Calculated properties

With ωB97M-V//ωB97X-D3(BJ), we obtain for gaseous Mo(OSiH2OSiH2OH)Cl4 a ground-state multiplicity of 2.

Calculations on gaseous GeCl2 with ωB97M-V//PBE0-D3(BJ) yield a spin multiplicity of the ground state of 1.

With ωB97M-V//ωB97X-D3(BJ), we obtain for gaseous Ge(vinyl) (name: vinylgermanium) a ground-state multiplicity of 2.

With ωB97M-V//ωB97X-D3(BJ), we obtain for gaseous W(CO)3(NH3)⁻ (anion of: amminetricarbonyltungsten) a ground-state multiplicity of 2.

Calculations on gaseous Mo(CO)6⁻ (anion of: hexacarbonylmolybdenum) with ωB97M-V//ωB97X-D3(BJ) yield a ground-state multiplicity of 2.

Calculations on gaseous MoH2F⁻ (anion of: fluorodihydridomolybdenum) with ωB97M-V//ωB97X-D3(BJ) yield a ground-state multiplicity of 5.

Calculations on gaseous CoOBr2⁺ (rearranged, cation of: dibromooxocobalt) with ωB97M-V//ωB97X-D3(BJ) yield a ground-state multiplicity of 5.

With ωB97M-V//ωB97X-D3(BJ), we obtain for gaseous AlMe(NEt2)⁻ (anion of: (diethylamido)(methyl)aluminium) a ground-state multiplicity of 1.

Calculations on gaseous Sb(vinyl) (name: vinylantimony) with ωB97M-V//ωB97X-D3(BJ) yield a ground-state multiplicity of 3.

With ωB97M-V//ωB97X-D3(BJ), we obtain for gaseous RuCpCl (name: chloro(cyclopentadienyl)ruthenium) a ground-state multiplicity of 1.

Calculations on gaseous Rh(NH2)2⁺ (cation of: diamidorhodium) with ωB97M-V//ωB97X-D3(BJ) (remark: a ground state's spin is unsure; spin-contaminated) yield a ground-state multiplicity of 1.

Calculations on gaseous WClBr (name: bromochlorotungsten) with ωB97M-V//ωB97X-D3(BJ) (remark: a ground state's spin is unsure) yield a ground-state multiplicity of 5.

Calculations on gaseous IrO(acac)(CO) (acac: acetylacetonate) with ωB97M-V//ωB97X-D3(BJ) yield a ground-state multiplicity of 3.

With ωB97M-V//ωB97X-D3(BJ), we obtain for gaseous WO⁻ (anion of: tungsten monoxide) a ground-state multiplicity of 4.

With ωB97M-V//ωB97X-D3(BJ), we obtain for gaseous FeF2⁻ (anion of: iron difluoride) a ground-state multiplicity of 4.

With ωB97M-V//ωB97X-D3(BJ), we obtain for gaseous W(CO)5(OH2)⁻ (in loosely held pieces, anion of: aquapentacarbonyltungsten) a ground-state multiplicity of 2.

With ωB97M-V//ωB97X-D3(BJ), we obtain for gaseous RuF2(OH)⁻ (anion of: difluoro(hydroxo)ruthenium) (remark: a ground state's spin is unsure) a ground-state multiplicity of 5.

With ωB97M-V//ωB97X-D3(BJ), we obtain for gaseous W(NMe2)⁺ (cation of: (dimethylamido)tungsten) a ground-state multiplicity of 5.

Calculations on gaseous PtF2⁺ (cation of: platinum difluoride) with ωB97M-V//ωB97X-D3(BJ) yield a ground-state multiplicity of 4.

With ωB97M-V//ωB97X-D3(BJ), we obtain for gaseous Mo(OH)Cl4 a ground-state multiplicity of 2.

With ωB97M-V//ωB97X-D3(BJ), we obtain for gaseous MoS⁺ (cation of: molybdenum monosulfide) a ground-state multiplicity of 4.

Calculations on gaseous IrCl(OH) (name: chloro(hydroxo)iridium) with ωB97M-V//ωB97X-D3(BJ) yield a ground-state multiplicity of 4.

Calculations on gaseous Cu(NEtMe)⁺ (cation of: (ethylmethylamido)copper) with ωB97M-V//ωB97X-D3(BJ) yield a ground-state multiplicity of 2.

Calculations on gaseous Ir(allyl)(chd) (chd: 1,3-cyclohexadiene) with ωB97M-V//PBE0-D3(BJ) yield a spin multiplicity of the ground state of 1.

Calculations on gaseous ReF (name: rhenium monofluoride) with ωB97M-V//ωB97X-D3(BJ) (remark: a ground state's spin is unsure) yield a ground-state multiplicity of 5.

With ωB97M-V//ωB97X-D3(BJ), we obtain for gaseous NiCp(OH) (name: (cyclopentadienyl)(hydroxo)nickel) a ground-state multiplicity of 3.

Calculations on gaseous TiH2⁻ (anion of: titanium dihydride) with ωB97M-V//ωB97X-D3(BJ) (remark: a ground state's spin is unsure) yield a ground-state multiplicity of 4.

Calculations on gaseous Os(OH)4⁺ (cation of: tetrahydroxoosmium) with ωB97M-V//ωB97X-D3(BJ) yield a ground-state multiplicity of 2.

Calculations on gaseous InH(NH2)⁺ (cation of: amidohydridoindium) with ωB97M-V//ωB97X-D3(BJ) (remark: a structure keeps a stray imaginary mode) yield a ground-state multiplicity of 1.

Calculations on gaseous WFCl4⁺ (cation of: tetrachlorofluorotungsten) with ωB97M-V//ωB97X-D3(BJ) yield a ground-state multiplicity of 1.

Calculations on gaseous MnOF (name: fluorooxomanganese) with ωB97M-V//ωB97X-D3(BJ) (remark: spin-contaminated) yield a ground-state multiplicity of 5.

With ωB97M-V//ωB97X-D3(BJ), we obtain for gaseous IrO(OH)2 (name: dihydroxooxoiridium) a ground-state multiplicity of 2.